At the PBEsol level, a Na_Ba center (10-fold site) in tribarium silicate in I4/mcm, no. 140 (1 in every 12 substituted) shows an energy of substitution of 4.15 eV. At the LDA level, a neutral V_Y center in a sheet of YHSe₂ (32-atom cell, μ_i = μ_i(pure element)) (remark: doubtful: it includes the strain energy of another functional's geometry) shows an energy of formation of 7.09 eV. According to PET-MAD-S 1.6 (machine-learned potential), Ti₄SiGeW₂C₈ in Cm, no. 8 has a transverse wave speed c_T in a polycrystalline solid of 3.664 km/s and a Θ_D (elastic) of 523.3 K. According to rev-vdW-DF2, a Sr_Na center in NaBeAs in P6₃/mmc, no. 194 (1 in every 8 substituted) has a calculated largest gap near E_F of 1.017 eV and a calculated E_LUMO − E_HOMO of 0.000 eV. According to EAM (force field), CoCu₅Al in R3m, no. 160 has a bulk modulus K of 98 GPa. According to PBEsol, a Sc_Pt center (11-fold site) in diplatinum silicide in P31m, no. 157 (1 in every 18 substituted) has an electronic density of states near the Fermi level (within about 0.4 eV) of 0.217 states/eV per atom. According to r2SCAN, a neutral Sb_Zr center (17-fold site) in Zr₅Sb₃P in P6₃/mcm, no. 193 (36-atom supercell) has a maximum host-atom displacement of 0.311 Å. At the r2SCAN level, the (100) face of Fe₂Pd₃Ni in C2/m, no. 12 (slab thickness = 3.9 Å) shows an electron work function of 4.23 eV. At the LDA level, the (100) face of NbNiAl₂ in I-4m2, no. 119 (slab thickness = 7.5 Å) shows an electron work function of 4.21 eV. According to HSE06, a neutral V_Ag center (site 2 of 3) in Ag₅Zn₂Ga₄ in P-1, no. 2 (33-atom supercell) has an electronic density of states near the Fermi level (within about 0.4 eV) of 0.234 states/eV per atom. According to vdW-DF, a neutral W_Mo center in W₂MoN₃ in P-6m2, no. 187 (24-atom supercell) has an electronic density of states near the Fermi level (within about 0.4 eV) of 0.484 states/eV per atom. At the HSE06 level, a neutral V_Ce center in double perovskite Sr₂CeIrO₆ (40-atom cell, μ_i = μ_i(pure element)) (remark: doubtful: it includes the strain energy of another functional's geometry) shows an energy of formation of 9.05 eV. According to HSE06, a Br_S center (site 2 of 4) in Y₅S₇ in C2/m, no. 12 (1 in every 21 substituted) has an electronic density of states near the Fermi level (within about 0.4 eV) of 0.191 states/eV per atom. According to r2SCAN, a K_Na center in Na₂LiAu₃ in P6₃/mmc, no. 194 (1 in every 12 substituted) has an energy of substitution of 0.47 eV. At the MS-PBEl level, the (11-20) face of CaPdSeO₆ in P312, no. 149 (slab thickness = 10.0 Å) shows an ionisation energy of 6.20 eV. At the rMS-RPBEl level, CaYSe2 in P4/mmm (remark: doubtful: it includes the strain energy of another functional's geometry) shows an E_form of -1.85 eV per atom. According to HISS, Zr2TiPd5 in I4/mmm has an electronic density of states near the Fermi level (within about 0.4 eV) of 0.429 states/eV per atom. At the SevenNet-0 (machine-learned potential) level, IrGaGe₂ in Cmcm, no. 63 shows an E_form of -0.28 eV per atom. According to optPBE-vdW, the (001) face of Sr₃Au₂Sn₂ in C2/m, no. 12 (slab thickness = 22.7 Å) has an electron work function of 3.47 eV. At the PBEsol level, a (110) film of YScIrZn (about 10 Å thick, with Hf for the outermost Sc) shows an electronic density of states near the Fermi level (within about 0.2 eV) of 0.716 states/eV per atom. At the WC level, Cs₂SiH₂F₄ in C2/m, no. 12 shows a calculated direct gap E_g,dir of 5.638 eV. According to r2SCAN, cobalt sulfarsenide in P2₁3, no. 198 has an optical absorption threshold at 10 per micron of 1.641 eV, a R at 589 nm of 52.90 %, a refractive index n (λ = 589 nm) of 5.232, an extinction coefficient k at 589 nm of 2.365, a refractive index n (λ = 193 nm) of 1.383 and an extinction coefficient k at 193 nm of 2.224. At the r2SCAN level, the (110) face of MgAu₂Bi in P4/mmm, no. 123 (slab thickness = 12.1 Å) shows a mean nearest-neighbor separation of 2.870 Å, a film thickness (nucleus to nucleus) of 9.688 Å and a minimum distance between any two atoms of 2.763 Å. At the r2SCAN level, a neutral Oᵢ center in TaFePt₁₄ in P4/mmm, no. 123 (32-atom supercell) shows an electronic density of states near the Fermi level (within about 0.4 eV) of 0.890 states/eV per atom, a spin polarisation near the Fermi level of -4.87 %, a net spin magnetic moment per cell of 10.75 Bohr magnetons and a largest single-site spin moment (m_max) of 3.590 Bohr magnetons.